- MoNb₃Hf₂N₆ (space group Amm2), biaxial ε_∥ = -3%, (001) plane: vdW-DF electronic density of states near the Fermi level (within about 0.4 eV) 0.362 states/eV per atom
- Co₁₀MoTi (space group R3̄): DFT (PBEsol) formation energy 0.0 eV/atom
- PtS (space group P4₂/m), (100) plane strained biaxially by +2%, remaining dimensions unchanged: HSE06 hybrid DFT calculated lowest direct band-gap energy E_dir 1.193 eV, mean in-plane stress σ_∥ (positive = tensile) 6.657 GPa; vs observed: unstrained PtS (tetragonal, B17, P42/mmc): optical gap 0.8 eV (polycrystal)
- chalcopyrite GaCuSe₂, biaxial ε_∥ = -1.6%, (110) plane: HSE06 hybrid DFT calculated bandgap energy 1.5 eV; vs observed: unstrained GaCuSe2 (chalcopyrite, I-42d): band gap 1.67 eV (direct)
- Al₃GaInSb₅ (space group R3m), R3m configuration, 21% heteroatomic pairs: DFT (PBEsol) V/N 30 Å³/atom
- Cu₅Ti (space group F4̄3m), +0.5% [110] uniaxial strain: BEEF-vdW calculated bandgap energy 0.0 eV
- Mn₃MoB₄ (space group Pm): PET-OMat-S (machine-learned potential) lowest q = 0 optical phonon frequency ν_opt (minus sign if imaginary) 202.2 cm⁻¹
- C₂₂H₁₈B₂ (space group P2₁/c): rVV10 effective mass of electrons 2.00 m_0
- Co₅Cu (space group Cmmm): WC magnetic moment per atom 1.3 μB per atom
- Au₃Hf₅ (space group P4/mmm): MACE-MPA-0 (machine-learned potential) isotropic shear modulus μ (Hill approximation) 51.32 GPa, Young's modulus (Voigt–Reuss–Hill average) 137.4 GPa, elastic stiffness constant C11 210.5 GPa, elastic stiffness constant C12 90.53 GPa, elastic stiffness constant C13 128.6 GPa, elastic stiffness constant C33 159.3 GPa
- AuZr₄C₂As (space group P6̄m2): PET-OMat-S (machine-learned potential) formation energy -0.9 eV/atom
- Mg3IrO6 (space group R-3), +1% biaxial strain in the (0001) plane: r2SCAN meta-GGA reflectance at 589 nm 31.70 %, optical constant n at 589 nm 1.616, extinction coefficient κ (λ = 589 nm) 1.619, optical constant n at 193 nm 2.044, extinction coefficient κ (λ = 193 nm) 1.149